Task: estimate the HSE06 on r2SCAN geometries result for Fd-3m Si_(1−x)Be_x with x = 1.56% (7.7×10²⁰ substitutional Be atoms per cm³) (periodic array of neutral dopants, at the undoped r2SCAN lattice, no spin-orbit coupling) (remark: not checked against measurements).
Answer: E_VBM − EF of the pure host at equal hole concentration with a homogeneous compensating background charge 0.404 eV

Task: estimate the TASK on r2SCAN geometries result for InSb (F-43m) with Ge replacing 6.25% of the Sb atoms (9.0×10²⁰ cm⁻³) (periodic array of neutral dopants, at the undoped r2SCAN+rVV10 lattice, no spin-orbit coupling) (remark: not checked against measurements).
Answer: E_VBM − EF of the pure host at equal hole concentration with a homogeneous compensating background charge 0.322 eV

Q: What does r2SCAN on r2SCAN+rVV10 geometries give for 2H-MoS2 (P63/mmc) with Sb on 1% of the S sites (3.7×10²⁰ cm⁻³) (bulk layered crystal, periodic array of neutral dopants, at the undoped r2SCAN+rVV10 lattice, no spin-orbit coupling) (remark: not checked against measurements)?
A: The depth of EF below the valence-band edge for rigid undoped-host bands with the same hole count is 0.241 eV and the Fermi-level DOS of the undoped crystal in the rigid-band approximation (RBA) at the same hole density p is 2.3e+21 per eV per cm³.

Q: What does HSE06 on r2SCAN+rVV10 geometries give for 2H-stacked MoS2 (P63/mmc) in which niobium substitutes for 3.12% of the molybdenum atoms (impurity density 5.8×10²⁰ cm⁻³) (bulk layered crystal, periodic array of neutral dopants, at the undoped r2SCAN+rVV10 lattice, no spin-orbit coupling) (remark: not checked against measurements)?
A: The distance of EF below the VB edge is 0.325 eV and the Fermi level position below the conduction band minimum is 1.725 eV.

Q: What does r²SCAN give for ZnTe (F-43m) with Li on 1.56% of the Zn sites (2.8×10²⁰ cm⁻³) (periodic array of neutral dopants, at the undoped r2SCAN+rVV10 lattice, no spin-orbit coupling) (remark: not checked against measurements)?
A: The distance of EF below the VB edge is 0.099 eV and the Fermi level position below the conduction band minimum is 1.965 eV.

Q: What does TASK on r2SCAN geometries give for the 4H polytype of SiC (P6₃mc) with beryllium substituted for 2.78% of its silicon atoms (1.3×10²¹ dopants per cm³) (periodic array of neutral dopants, site beside 4 C (hexagonal), at the undoped r2SCAN lattice, site symmetry 3m, no spin-orbit coupling) (remark: not checked against measurements; another form is close in energy, and other methods may prefer it)?
A: The depth of EF below the valence-band edge for rigid undoped-host bands with the same hole count is 0.321 eV and the Fermi-level DOS of the undoped crystal in the rigid-band approximation (RBA) at the same hole density p is 1.3e+22 per eV per cm³.

Task: estimate the TASK on r2SCAN geometries result for ZnSe (F-43m) with Li on 1.56% of the Zn sites (3.4×10²⁰ cm⁻³) (periodic array of neutral dopants, at the undoped r2SCAN lattice, no spin-orbit coupling) (remark: not checked against measurements).
Answer: depth of EF below the valence-band edge for rigid undoped-host bands with the same hole count 0.092 eV and Fermi-level DOS of the undoped crystal in the rigid-band approximation (RBA) at the same hole density p 5.7e+21 per eV per cm³

Task: estimate the LAK on r2SCAN geometries result for GaSb (F-43m) with C on 6.25% of the Sb sites (1.1×10²¹ cm⁻³) (periodic array of neutral dopants, at the undoped r2SCAN+rVV10 lattice, no spin-orbit coupling) (remark: not checked against measurements).
Answer: distance of EF below the VB edge 0.329 eV and Fermi level position below the conduction band minimum 0.596 eV